With revTPSS, we obtain for LaB₃ (#15) a formation energy per atom of -0.56 eV per atom.

Calculations on La₁₄Ti₁₂O₄₅ (#147) with r2SCANh yield a formation energy per atom of -3.65 eV per atom.

Calculations on CdInTe₂ (#166) with r²SCAN yield a formation energy per atom of -0.43 eV per atom.

With r²SCAN, we obtain for Mg₂CoH₆ (#136) a formation energy per atom of -0.12 eV per atom.

Calculations on Hg₂Hf₇O₁₆ (#148) with r²SCAN yield a formation energy per atom of -3.17 eV per atom.

Calculations on CaMgN2 (R-3m) with r²SCAN yield a formation energy per atom of -0.80 eV per atom.

Calculations on Na16Ga4GeTe12 (I23) with r²SCAN yield a formation energy per atom of -0.88 eV per atom.

With r2SCAN+rVV10, we obtain for TlAgBi₂Te₄ (#166) a formation energy per atom of -0.26 eV per atom.

Calculations on Y₅Bi₂O₆F₉ (#39) with r²SCAN yield a formation energy per atom of -3.64 eV per atom.

Calculations on CeTiN2 (Pmmn) with r²SCAN yield a formation energy per atom of -1.75 eV per atom.

With r2SCAN0, we obtain for CsYHf₂O₆ (#10) a formation energy per atom of -3.50 eV per atom.

Calculations on SrTa4O8 (R3m) with r²SCAN yield a formation energy per atom of -2.62 eV per atom.